tellurium(IV) fluoride [P2$_1$2$_1$2$_1$, #19] | r²SCAN+rVV10 | magnetic moment: 0.0 μB/atom
LiMn$_3$V$_2$Te$_6$ [P$\bar{3}$1m, #162] | r²SCAN+rVV10 (remark: the magnetic order is undecided) | magnetic moment: 0.0 μB/atom
Cu$_2$Ni$_5$O$_8$ [P4/mnc, #128] | r²SCAN+U | magnetic moment: 0.0 μB/atom
orthorhombic MnAl$_6$ | r²SCAN | magnetic moment: 0.0 μB/atom
MgCoTe$_3$ [P4/mmm, #123] | r²SCAN+rVV10 | magnetic moment: 0.3 μB/atom
MgScZrN$_3$ [R3m, #160] | r²SCAN | magnetic moment: 0.0 μB/atom
NbMnAs [Pnma, #62] | r²SCAN | magnetic moment: 0.0 μB/atom
PtTiF$_4$ [P2$_1$/c, #14] | r²SCAN+U (remark: the magnetic order is undecided) | magnetic moment: 0.0 μB/atom
farringtonite-type cobaltous phosphate | r²SCAN+U | magnetic moment: 0.0 μB/atom
HfTa$_2$Sn$_3$ [P6/mmm, #191] | r²SCAN | magnetic moment: 0.0 μB/atom
VSb$_2$O$_6$ [P$\bar{3}$1m, #162] | r²SCAN+U | magnetic moment: 0.0 μB/atom
Mg$_3$Te$_2$Se [Cc, #9] | r²SCAN+rVV10 | magnetic moment: 0.0 μB/atom
Ti$_3$Fe$_5$Co$_4$Si$_4$ [Fm$\bar{3}$m, #225] | r²SCAN | magnetic moment: 0.0 μB/atom
Mn$_2$TiWO$_6$ [P1, #1] | r²SCAN+U | magnetic moment: 0.8 μB/atom
Sm$_3$YS$_4$ [Pm$\bar{3}$m, #221] | r²SCAN (remark: 4f moments left out) | magnetic moment: 0.0 μB/atom
ZnGa$_2$SiN$_4$ [Pc, #7] | r²SCAN | magnetic moment: 0.0 μB/atom
Y$_3$B$_2$ [Immm, #71] | r²SCAN | magnetic moment: 0.0 μB/atom
Li$_7$Nb$_{12}$O$_{24}$ [P$\bar{1}$, #2] | r²SCAN (remark: the magnetic order is undecided) | magnetic moment: 0.1 μB/atom
Ta$_4$MnFe [P4/mmm, #123] | r²SCAN | magnetic moment: 0.1 μB/atom
Ni$_2$MoO$_5$ [I4$_1$/amd, #141] | r²SCAN | magnetic moment: 0.0 μB/atom
NiAs-type vanadium monotelluride [P6$_3$/mmc, #194] | r²SCAN+rVV10 | magnetic moment: 0.0 μB/atom
CsNa$_2$SbSe$_4$ [I$\bar{4}$2m, #121] | r²SCAN+rVV10 | magnetic moment: 0.0 μB/atom
gold | r²SCAN | magnetic moment: 0.0 μB/atom
potassium trichloridocuprate(II) [P4$_2$/mbc, #135] | r²SCAN+U | magnetic moment: 0.0 μB/atom